At the RPBE level, a lone Ge adatom on TiN(111) with O filling all the sites that the next N layer would occupy (remark: not checked against measurements; an idealized termination) shows an adsorption energy relative to the free atom (negative = bound) of -2.510 eV.
According to HISS, a C atom occupying an O lattice site in ordered Hf0.5Zr0.5O2 (#7) (on the O site with 2 Hf + 2 Zr neighbours at a mean 2.19 Å, net spin 1 μB at charge +3 and 0 μB at charge +2) (remark: it has rearranged away from the named sites; such values missed their lab check) has a 0 K emission peak width (FWHM) for capture of a CBM electron by the +3 charge state of 0.52 eV.
According to HSE06-D3(BJ)//r²SCAN+rVV10, the reaction Ga(CH3)3(g) → Ga(CH3)2* + CH3* (dissociative adsorption; Ga(CH3)2 goes to the N atom and CH3 to the In atom) at two bonded surface atoms (bare In and bare N) on clean (11-20) surface of InN (1.40 nm² cell) (remark: not checked against measurements) has a reactant adsorption energy (negative if bound) of -2.07 eV and a product energy referenced to the separated reactants of -2.36 eV.
At the RPBE//rev-vdW-DF2 level, Ir(CH3C(O)CHC(CH2)O)* → Ir* + CH3C(O)CHC(CH2)O* on Ir(100) (remark: the barrier may be too low, as DFT didn't follow the whole path) shows an activation barrier relative to the adsorbed reactant of 0.73 eV.
According to HSE06 on r²SCAN geometries, an O atom (bonded to 1 In and 2 Ga; 3.78 Å from the defect) at interstitial H (charge -1; as a hydroxyl; nearest metals Ga at 2.4 Å, In at 2.5 Å, In at 2.6 Å, Ga at 2.9 Å and In at 3.1 Å) in amorphous 3:1:1 indium-gallium-zinc oxide (remark: such values missed their lab check; a learned potential made the glass; it may ionize in a larger cell; metals trap two of the electrons, and in HSE06 such forms are almost never as stable as charge +1; includes a lasting rearrangement of the glass) has a C_Q(¹⁷O) of 5.48 MHz.
According to PBEsol, Ga2SSe2 quintuple layer of α-In2Se3 type (Se-Ga-Se-Ga-S from the top) (the polar form is the one with its fourfold metal below, in a form with the polarity reversed, on its own relaxed lattice) (remark: not checked against measurements) has a ΔE_tot w.r.t. the polar polymorph of 32.16 meV per 5-atom cell.
At the PW6B95-D3(BJ)//ωB97X-D3(BJ) level, the gas-phase ligand-exchange reaction WBr5 + TiCl4 → WBr4Cl + TiBrCl3 (remark: not checked against measurements; strong spin-orbit coupling is left out) shows a ΔH≠ at T = 298 K, doublet spin surface, step 1 of 2, relative to separated reactants of -19.1 kJ/mol.
According to LDA, ZrO2 in the polar orthorhombic phase (space group Pca2_1, No. 29) with uncompensated V_O on 1.56% of O sites ((111) film at 0% biaxial strain, Zr32O63 cell, uniform polarization reversal with the polar and spacer layers swapping roles) (remark: the same calculation in r2SCAN+rVV10 missed its lab check; real films switch at far lower fields) has an intrinsic Ec from the steepest slope of the path (forward) of 11.0 MV/cm and an intrinsic coercive field for backward switching, from the steepest slope of the energy path of 9.3 MV/cm.
At the RPBE-D3(0) on r²SCAN+rVV10 geometries level, one Se atom on free-standing single-layer 1H-MoS2 with an opposite-face S divacancy of minimal separation (remark: barely checked against measurements) shows an Eb (most stable site, vs. free atom, positive when bound) of 4.76 eV and a deepest-site energy with respect to the adsorbed atom on the undefected layer of -3.24 eV.
According to r²SCAN+rVV10, an O atom (in HOZn; bonded to H and Zn, and to Zn of the surface) of the adsorbed product of the step O-ZnMe* + H2O → O-Zn(OH)* + CH4 (earlier: ZnMe2 binds at O-H and loses Me as CH4) on hydroxylated wurtzite ZnO(0001), with 5.6 bridging OH per nm² (coverage 0.92 per nm²) (remark: the slab has an unscreened polarization field; the product may have lower forms) has a bonded O–H distance of 0.96 angstrom, a bonded O–Zn distance of 1.94 angstrom, an adsorbate–substrate bond distance d(O–Zn) of 2.03 angstrom and a vertical offset Δz from the highest non-H atom of the pre-adsorption surface of 0.6 angstrom.
At the optB88-vdW//rev-vdW-DF2 level, CH3OH(ads) on the mixed Si–Ti termination of C54-TiSi2(131) (unit cell edges a < b < c) (remark: the same calculation in rev-vdW-DF2 missed its lab check) shows an adsorption energy (negative values indicate binding) of -1.36 eV and an E_form (ref. CH4(g), H2O(g), H2(g)) of -0.21 eV.
At the r2SCAN level, a Zn atom (bonded to 4 O; 3.89 Å from the defect) at interstitial H (charge -1; as H on metal; nearest metals Zn at 1.7 Å, Ga at 1.9 Å, Zn at 2.4 Å, Ga at 2.5 Å and In at 3.4 Å) in amorphous 1:2:1 indium-gallium-zinc oxide (remark: not checked against measurements; a learned potential made the glass; usually not the lowest form at this charge; without the cell's charged background, about 0.2 eV higher per unit of positive charge; with the core hole its sign may differ) shows an initial-state Zn 1s core-level binding energy shift relative to the Zn average in the defect-free film of -0.07 eV and an initial-state contribution to the Zn 1s binding energy shift, referenced to the same atom with no defect present of -0.29 eV.
According to r2SCAN, a Zn atom (bonded to 4 O at 1.89 to 2.04 Å) in amorphous In-Ga-Zn oxide (In:Ga:Zn = 2:1:3) (defect-free, quenched sample 6) (remark: such values missed their lab check; a learned potential made the glass) has a ⁶⁷Zn quadrupolar coupling constant C_Q of -20.5 MHz and a ηQ of 0.81.
According to r²SCAN with a full core hole, an O atom (of a hydroxyl; neighbours Ga at 1.95 Å (which has 4 O), Zn at 1.98 Å (4 O); H at 1.002 Å; 1.0 Å from the defect) at interstitial H (charge +1; as a hydroxyl; nearest metals Ga at 2.3 Å, Zn at 2.3 Å, Zn at 2.7 Å, Ga at 2.8 Å and In at 3.0 Å) in InGaZnO4 (amorphous, low density, 5.53 g/cm³) (remark: such values missed their lab check; a learned potential made the glass) has a shift in the O K-edge absorption threshold with respect to the same atom without the defect of 1.02 eV and a centre-of-gravity shift of the O K-edge absorption spectrum with respect to the same atom in the defect-free cell of 0.81 eV.
According to r²SCAN+rVV10, an AbC CaB-derived ZrSSe/ZrS2 bilayer with the upper ZrSSe layer translated by 5/12 of the long diagonal, S-Zr-Se from the bottom (sites lettered from the bottom, anions in capitals, strained to a common lattice, AbC AbC is at 1/3) (remark: not checked against measurements) has a ΔE relative to AbC AbC stacking of 10.95 meV per unit cell, a van der Waals gap (distance between facing atomic planes) of 3.069 angstrom and an electrostatic potential difference (vacuum above minus vacuum below) of -48.6 mV.
At the RPBE//r²SCAN+rVV10 level, the ligand transfer F* + HCl → Cl* + HF, which hands Cl to a top Ca atom (originally bonded to 7 F) on (111) facet of CaF2 (1.52 nm² cell) (remark: r2SCAN+rVV10 missed its lab check on barriers; a higher saddle may lie on the way) shows an intrinsic barrier from the adsorbed state of 0.14 eV, a transition state energy with respect to the separated reactants of 0.16 eV and a reverse reaction barrier with the products still adsorbed of 0.28 eV.